Q: What does HSE06 give for the Si_Y defect in cubic yttrium(III) oxide (most favourable atomic arrangement for each defect charge) (remark: not checked against measurements)?
A: The change in defect formation energy at -1.5% volumetric strain under hydrostatic deformation, charge state -1, Fermi level at the VBM is -9 meV, the change in defect formation energy at +1.5% volumetric strain under hydrostatic deformation, charge state -1, Fermi level at the VBM is -1 meV, the ΔEf at -2% biaxial strain in the (001) plane, lowest-energy defect orientation, q = -1, EF = E_VBM is -101 meV, the ΔEf at +2% biaxial strain in the (001) plane, lowest-energy defect orientation, q = -1, EF = E_VBM is -110 meV, the formation energy at -1% strain under [110] uniaxial stress relative to the unstrained crystal, charge state -1, energetically most favourable orientation, Fermi level at the valence band maximum is -93 meV and the formation energy at +1% strain under [110] uniaxial stress relative to the unstrained crystal, charge state -1, energetically most favourable orientation, Fermi level at the valence band maximum is -80 meV.

Task: estimate the HSE06 result for the V_Al defect in alpha-aluminium oxide in R-3c (most favourable atomic arrangement for each defect charge) (remark: not checked against measurements).
Answer: change in defect formation energy at -1.5% volumetric strain under hydrostatic deformation, charge state -3, Fermi level at the VBM 148 meV, change in defect formation energy at +1.5% volumetric strain under hydrostatic deformation, charge state -3, Fermi level at the VBM -162 meV, strain-induced shift in formation energy under -2% in-plane biaxial strain on (001), q = -3, EF = E_VBM -59 meV, strain-induced shift in formation energy under +2% in-plane biaxial strain on (001), q = -3, EF = E_VBM -706 meV, formation energy at -1% strain under [100] uniaxial stress relative to the unstrained crystal, charge state -3, energetically most favourable orientation, Fermi level at the valence band maximum -7 meV and formation energy at +1% strain under [100] uniaxial stress relative to the unstrained crystal, charge state -3, energetically most favourable orientation, Fermi level at the valence band maximum -122 meV

Q: What does HSE06 give for an Al_Zr-F_O pair in monoclinic zirconium oxide in P21/c (most favourable atomic arrangement for each defect charge) (remark: not checked against measurements)?
A: The hydrostatic strain-induced shift in formation energy for charge state q = 0 at ΔV/V = -1.5% is -59 meV, the hydrostatic strain-induced shift in formation energy for charge state q = 0 at ΔV/V = +1.5% is 53 meV, the ΔE_form (-2% biaxial strain, (001) plane, q = 0) is -344 meV, the ΔE_form (+2% biaxial strain, (001) plane, q = 0) is 188 meV, the formation energy change ΔE_form of the defect in charge state 0 (uniaxial stress ∥ [100], -1% strain) is -18 meV and the formation energy change ΔE_form of the defect in charge state 0 (uniaxial stress ∥ [100], +1% strain) is 20 meV.

Task: estimate the HSE06 result for Ru on Si's site in 3C-SiC in F-43m (in its lowest form at each charge) (remark: not checked against measurements).
Answer: hydrostatic strain-induced shift in formation energy for charge state q = 0 at ΔV/V = -1.5% 115 meV, hydrostatic strain-induced shift in formation energy for charge state q = 0 at ΔV/V = +1.5% -110 meV, strain-induced change in formation energy of the defect in charge state 0, most favourable orientation, (001) biaxial strain of -2% 195 meV, strain-induced change in formation energy of the defect in charge state 0, most favourable orientation, (001) biaxial strain of +2% -200 meV, strain-induced shift in formation energy for the lowest-energy defect orientation, uniaxial stress along [110], -1% strain, q = 0 51 meV and strain-induced shift in formation energy for the lowest-energy defect orientation, uniaxial stress along [110], +1% strain, q = 0 -54 meV

Task: estimate the HSE06 result for the Ag_Ga defect in α-gallium(III) nitride (most favourable atomic arrangement for each defect charge) (remark: a doubtful electronic state; not checked against measurements).
Answer: change in defect formation energy at -1.5% volumetric strain under hydrostatic deformation, charge state -1, Fermi level at the VBM 151 meV, change in defect formation energy at +1.5% volumetric strain under hydrostatic deformation, charge state -1, Fermi level at the VBM -149 meV, strain-induced shift in formation energy under +2% in-plane biaxial strain on (001), q = -1, EF = E_VBM -502 meV and formation energy at +1% strain under [100] uniaxial stress relative to the unstrained crystal, charge state -1, energetically most favourable orientation, Fermi level at the valence band maximum -101 meV

Q: What does HSE06 give for Os on Si's site in alpha-quartz SiO2 in P3221 (in its lowest form at each charge) (remark: the supercell may bias an open shell's anisotropy; not checked against measurements)?
A: The change in defect formation energy at -1.5% volumetric strain under hydrostatic deformation, charge state +1, Fermi level at the VBM is 18 meV, the change in defect formation energy at +1.5% volumetric strain under hydrostatic deformation, charge state +1, Fermi level at the VBM is -12 meV, the strain-induced shift in formation energy under -2% in-plane biaxial strain on (001), q = +1, EF = E_VBM is -29 meV, the strain-induced shift in formation energy under +2% in-plane biaxial strain on (001), q = +1, EF = E_VBM is 60 meV, the formation energy at -1% strain under [100] uniaxial stress relative to the unstrained crystal, charge state +1, energetically most favourable orientation, Fermi level at the valence band maximum is -20 meV and the formation energy at +1% strain under [100] uniaxial stress relative to the unstrained crystal, charge state +1, energetically most favourable orientation, Fermi level at the valence band maximum is -3 meV.

Q: What does PBEsol give for the Ir_Ni defect in nickel disilicide in Fm-3m (remark: not checked against measurements)?
A: The ΔEf at a hydrostatic volume change ΔV/V0 = -1.5% is 88 meV, the ΔEf at a hydrostatic volume change ΔV/V0 = +1.5% is -82 meV, the strain-induced change in formation energy, (001) biaxial strain of -2% is 74 meV, the strain-induced change in formation energy, (001) biaxial strain of +2% is -63 meV, the ΔEf at -1% strain under uniaxial stress along [100] is 10 meV and the ΔEf at +1% strain under uniaxial stress along [100] is -9 meV.

Q: What does HSE06 give for a V_Si-Cl_i pair in diamond cubic silicon (most favourable atomic arrangement for each defect charge) (remark: the spin is unsure)?
A: The hydrostatic strain-induced shift in formation energy for charge state q = 0 at ΔV/V = -1.5% is 109 meV, the hydrostatic strain-induced shift in formation energy for charge state q = 0 at ΔV/V = +1.5% is -115 meV, the strain-induced change in formation energy of the defect in charge state 0, most favourable orientation, (001) biaxial strain of +2% is -242 meV, the strain-induced shift in formation energy for the lowest-energy defect orientation, uniaxial stress along [110], -1% strain, q = 0 is 17 meV and the strain-induced shift in formation energy for the lowest-energy defect orientation, uniaxial stress along [110], +1% strain, q = 0 is -67 meV.

Q: What does HSE06 give for a Ti_Hf-H_i pair in ordered Hf0.5Zr0.5O2 in Pc (alloy with ordered site occupancies, energetically preferred defect structure taken separately for each charge) (remark: the supercell may bias an open shell's anisotropy; not checked against measurements)?
A: The hydrostatic strain-induced shift in formation energy for charge state q = 0 at ΔV/V = -1.5% is -10 meV, the hydrostatic strain-induced shift in formation energy for charge state q = 0 at ΔV/V = +1.5% is 0 meV, the ΔE_form (-2% biaxial strain, (001) plane, q = 0) is -78 meV, the ΔE_form (+2% biaxial strain, (001) plane, q = 0) is 7 meV, the formation energy change ΔE_form of the defect in charge state 0 (uniaxial stress ∥ [100], -1% strain) is -9 meV and the formation energy change ΔE_form of the defect in charge state 0 (uniaxial stress ∥ [100], +1% strain) is 5 meV.

Task: estimate the HSE06 result for the B_i defect in monoclinic hafnium dioxide (most favourable atomic arrangement for each defect charge) (remark: not checked against measurements).
Answer: change in defect formation energy at -1.5% volumetric strain under hydrostatic deformation, charge state -1, Fermi level at the VBM 81 meV, change in defect formation energy at +1.5% volumetric strain under hydrostatic deformation, charge state -1, Fermi level at the VBM -63 meV, strain-induced shift in formation energy under -2% in-plane biaxial strain on (001), q = -1, EF = E_VBM 515 meV, strain-induced shift in formation energy under +2% in-plane biaxial strain on (001), q = -1, EF = E_VBM -421 meV, change in defect formation energy at -1% strain under uniaxial stress along [100], charge state -1, Fermi level at the VBM 34 meV and change in defect formation energy at +1% strain under uniaxial stress along [100], charge state -1, Fermi level at the VBM -36 meV

Task: estimate the HSE06 result for the Na_Ga defect in monoclinic gallia (most favourable atomic arrangement for each defect charge) (remark: the supercell may bias an open shell's anisotropy; not checked against measurements).
Answer: change in defect formation energy at -1.5% volumetric strain under hydrostatic deformation, charge state -1, Fermi level at the VBM 157 meV, change in defect formation energy at +1.5% volumetric strain under hydrostatic deformation, charge state -1, Fermi level at the VBM -165 meV, strain-induced shift in formation energy under +2% in-plane biaxial strain on (001), q = -1, EF = E_VBM -454 meV and change in defect formation energy at +1% strain under uniaxial stress along [100], charge state -1, Fermi level at the VBM -41 meV

Q: What does PBEsol give for the Li_Ni defect in B2 nickel monoaluminide (remark: not checked against measurements)?
A: The ΔEf at a hydrostatic volume change ΔV/V0 = -1.5% is 39 meV, the ΔEf at a hydrostatic volume change ΔV/V0 = +1.5% is -42 meV, the strain-induced change in formation energy, (001) biaxial strain of -2% is 38 meV, the strain-induced change in formation energy, (001) biaxial strain of +2% is -39 meV, the ΔEf at -1% strain under uniaxial stress along [100] is 5 meV and the ΔEf at +1% strain under uniaxial stress along [100] is -6 meV.